DFT results

When a (0001) film of Si3N4 (about 7 Å thick, with P for the outermost N) is calculated with LDA, the calculated band gap is 1.33 eV. When Ta_P^× (site 3 of 7) in TaWMo5P7 (space group P3m1) (supercell of 42 atoms) is calculated with PBE, the density of states within about 0.4 eV of the Fermi level is 0.439 states/eV per atom.